Computed values

[PBEsol+DMFT] full-Heusler MnFe2Si, [110]–[001] shear strain: +1.2%: largest lasting moment of a d shell in the paramagnet = 2.685 μB, largest instantaneous moment of a d shell = 3.028 μB
[PBEsol+DMFT] Na2NiZnO4 (P2/m): largest lasting moment of a d shell in the paramagnet = 0.301 μB, largest instantaneous moment of a d shell = 1.220 μB, mass enhancement of the quasiparticles = 1.245
[PBEsol+DMFT] YCo2SiAs (Fmm2): largest lasting moment of a d shell in the paramagnet = 0.343 μB, largest instantaneous moment of a d shell = 1.395 μB, mass enhancement of the quasiparticles = 1.595
[PBEsol+DMFT] TiVN (P3m1): largest lasting moment of a d shell in the paramagnet = 0.180 μB, largest instantaneous moment of a d shell = 1.858 μB, mass enhancement of the quasiparticles = 1.314
[PBEsol+DMFT] ZnMnO3 (R-3): largest lasting moment of a d shell in the paramagnet = 2.950 μB, largest instantaneous moment of a d shell = 3.146 μB
[PBEsol+DMFT] HfTiW (Imma): largest lasting moment of a d shell in the paramagnet = 0.174 μB, largest instantaneous moment of a d shell = 1.612 μB, mass enhancement of the quasiparticles = 1.066
[PBEsol+DMFT] MnFeAl (P4/nmm): largest lasting moment of a d shell in the paramagnet = 1.012 μB, largest instantaneous moment of a d shell = 2.032 μB, mass enhancement of the quasiparticles = 2.111
[PBEsol+DMFT] Ti3Zn2Cd (Cmmm): largest lasting moment of a d shell in the paramagnet = 0.583 μB, largest instantaneous moment of a d shell = 1.808 μB, mass enhancement of the quasiparticles = 1.608
[PBEsol+DMFT] TaVAsP (Imm2): largest lasting moment of a d shell in the paramagnet = 0.115 μB, largest instantaneous moment of a d shell = 1.857 μB, mass enhancement of the quasiparticles = 1.145
[PBEsol+DMFT] TiPd (P4/mmm): largest lasting moment of a d shell in the paramagnet = 0.328 μB, largest instantaneous moment of a d shell = 1.675 μB, mass enhancement of the quasiparticles = 1.282
[PBEsol+DMFT] Sr2IrRhIn4 (Amm2): largest lasting moment of a d shell in the paramagnet = 0.044 μB, largest instantaneous moment of a d shell = 1.075 μB, mass enhancement of the quasiparticles = 1.018
[PBEsol+DMFT] YCrSi (P4/nmm) (remark: not the ground state): largest lasting moment of a d shell in the paramagnet = 1.089 μB, largest instantaneous moment of a d shell = 2.307 μB, mass enhancement of the quasiparticles = 1.736
[PBEsol+DMFT] WMoS3Se (P3m1), +2.4% uniaxial strain along [0001]: largest lasting moment of a d shell in the paramagnet = 0.036 μB, largest instantaneous moment of a d shell = 1.728 μB
[PBEsol+DMFT] NdCoSi3 (I4mm): largest lasting moment of a d shell in the paramagnet = 0.049 μB, largest instantaneous moment of a d shell = 1.315 μB, mass enhancement of the quasiparticles = 1.078
[PBEsol+DMFT] BaNiPF (P4/nmm): largest lasting moment of a d shell in the paramagnet = 0.019 μB, largest instantaneous moment of a d shell = 0.917 μB, mass enhancement of the quasiparticles = 1.115
[PBEsol+DMFT] ordered Fe3Sn0.5Ge0.5 (P4/mmm): largest lasting moment of a d shell in the paramagnet = 2.004 μB, largest instantaneous moment of a d shell = 2.434 μB
[PBEsol+DMFT] TiVRu2Si4 (P4/mmm), lattice parameters set to TiVNi2Si4 values: largest lasting moment of a d shell in the paramagnet = 0.582 μB, largest instantaneous moment of a d shell = 1.905 μB, mass enhancement of the quasiparticles = 1.389
[PBEsol+DMFT] Ti2V4CN5 (P3m1), on the lattice of Ti2W4CN5: largest lasting moment of a d shell in the paramagnet = 0.293 μB, largest instantaneous moment of a d shell = 1.766 μB, mass enhancement of the quasiparticles = 1.302
[PBEsol+DMFT] TiCd2 (P6/mmm): largest lasting moment of a d shell in the paramagnet = 0.889 μB, largest instantaneous moment of a d shell = 1.975 μB, mass enhancement of the quasiparticles = 1.719
[PBEsol+DMFT] hexagonal Mn3Ge (P63/mmc), (11-20) in-plane biaxial strain of -2.4%: largest lasting moment of a d shell in the paramagnet = 2.919 μB, largest instantaneous moment of a d shell = 3.257 μB
[PBEsol+DMFT] Nb2In (I4/mmm): largest lasting moment of a d shell in the paramagnet = 0.136 μB, largest instantaneous moment of a d shell = 1.754 μB, mass enhancement of the quasiparticles = 1.131
[PBEsol+DMFT] TiRuAl (Cmcm): largest lasting moment of a d shell in the paramagnet = 0.124 μB, largest instantaneous moment of a d shell = 1.581 μB, mass enhancement of the quasiparticles = 1.124
[PBEsol+DMFT] ScNbSn (P4/nmm), lattice parameters set to ScNbGe values: largest lasting moment of a d shell in the paramagnet = 0.135 μB, largest instantaneous moment of a d shell = 1.730 μB, mass enhancement of the quasiparticles = 1.045
[PBEsol+DMFT] Sc3CoIrSn (I4/mmm): largest lasting moment of a d shell in the paramagnet = 0.361 μB, largest instantaneous moment of a d shell = 1.467 μB, mass enhancement of the quasiparticles = 1.345